Computed values

formula & system & functional & remark & result \\
\hline
vacuum-separated HfO$_2$ (011) slab containing 7 cation planes and constructed from the non-centrosymmetric orthorhombic structure (space group Pca2_1) & bare slab, polar direction along c & r²SCAN+rVV10 & this method missed its lab check; it may have no barrier to the lower form; only metastable & interlayer relaxation between cation layers 1 and 2 relative to the bulk (numbered from the positive polar surface) -24.2 %; interlayer relaxation between cation layers 2 and 3 relative to the bulk (numbered from the positive polar surface) 13.5 %; interlayer relaxation between cation layers 3 and 4 relative to the bulk (numbered from the positive polar surface) -1.3 %; interlayer relaxation between cation layers 4 and 5 relative to the bulk (numbered from the positive polar surface) -1.9 %; interlayer relaxation between cation layers 5 and 6 relative to the bulk (numbered from the positive polar surface) 8.9 %; interlayer relaxation between cation layers 6 and 7 relative to the bulk (numbered from the positive polar surface) -15.6 % \\
freestanding (111)-oriented cubic Fm-3m ZrO$_2$ thin film with a thickness of 8 cation layers & bare slab, symmetry preserved & r²SCAN+rVV10 & this method missed its lab check; keeps its phase only while its symmetry is held & relative change in interlayer spacing from the bulk value for cation layers 1 and 2 (layer 1 at the surface, mean of the two faces) -1.7 %; relative change in interlayer spacing from the bulk value for cation layers 2 and 3 (layer 1 at the surface, mean of the two faces) 0.3 %; relative change in interlayer spacing from the bulk value for cation layers 3 and 4 (layer 1 at the surface, mean of the two faces) -0.1 %; relative change in interlayer spacing from the bulk value for cation layers 4 and 5 (layer 1 at the surface, mean of the two faces) 0.1 % \\
unsupported (010) nanosheet comprising 6 cationic layers of m-Hf$_{0.5}$Zr$_{0.5}$O$_2$ (P21/c) & alternating planes of hafnium and zirconium, oxygen atoms added as peroxide, 1 on each face per 27 Å² cell & r²SCAN+rVV10 & not checked against measurements & relative change in interlayer spacing from the bulk value for cation layers 1 and 2 (layer 1 at the surface, mean of the two faces) -8.6 %; relative change in interlayer spacing from the bulk value for cation layers 2 and 3 (layer 1 at the surface, mean of the two faces) 1.8 %; relative change in interlayer spacing from the bulk value for cation layers 3 and 4 (layer 1 at the surface, mean of the two faces) -0.7 % \\
(100) slab in vacuum with 6 cation layers cleaved from bulk rock-salt ZnO (space group Fm-3m) & uncovered surfaces & r²SCAN+rVV10 & this method missed its lab check & relative change in interlayer spacing from the bulk value for cation layers 1 and 2 (layer 1 at the surface, mean of the two faces) -1.8 %; relative change in interlayer spacing from the bulk value for cation layers 2 and 3 (layer 1 at the surface, mean of the two faces) 0.6 %; relative change in interlayer spacing from the bulk value for cation layers 3 and 4 (layer 1 at the surface, mean of the two faces) -0.2 % \\
isolated TiO$_2$(101) slab of 4 cation layers cleaved from bulk anatase (I41/amd) & lattice relaxed parallel to the surface, original as-cut areas, both faces bare & r²SCAN+rVV10 & this method missed its lab check & relative change in interlayer spacing from the bulk value for cation layers 1 and 2 (layer 1 at the surface, mean of the two faces) 0.5 %; relative change in interlayer spacing from the bulk value for cation layers 2 and 3 (layer 1 at the surface, mean of the two faces) -0.2 % \\